Calculated properties

## Bi2Sn2Pt2Ir3Hf4ScTe (Imm2)
r2SCAN meta-GGA results
computed band gap: 0.40 eV

## AlNa5KAs3 (P-1)
HSE06 hybrid DFT results
computed band gap: 1.24 eV

## O1-NiO2 (P-3m1)
r2SCAN+U results
computed band gap: 1.69 eV

## AcNbO4 (I41/a)
HSE06 hybrid DFT results
computed band gap: 6.05 eV